Simulation summary

[r2SCAN] α-LiSiON: cell volume per atom = 9.8 Å^3/atom
[r2SCAN ΔSCF with a full core hole] HO–Si(O)(O)–Si–SH dimers at +0.5% strain: O 1s CLS = 0.43 eV, Si(2p) core-electron binding energy shift at the left atom = 2.50 eV, shift in 2p binding energy of the Si atom on the right = 0.75 eV
[PBEsol] trigonal Ba2ThAs2 [P-3m1, No. 164]: calculated density = 5.80 g/cm³, density of states at the Fermi energy = 0.57 per eV per atom
[PBE] tetragonal CsRh2P2 [I4/mmm, No. 139]: cell volume per atom = 22.7 Å^3/atom
[r2SCAN+rVV10] La2TeS2 [Immm]: cell volume per atom = 35.7 Å^3/atom
[r2SCAN] orthorhombic Y3MgNi2Cu [Pmmn, No. 59]: calculated E_g = 0.00 eV
[PBE] (001)-oriented tetragonal CsSc4Ru2Te2 surface [P4/mmm, No. 123], same orientation, cut at a different position: surface energy = 0.38 J m⁻²
[PBE] tetragonal AcPdBiTe [P4/nmm, No. 129]: E_form = -0.93 eV atom⁻¹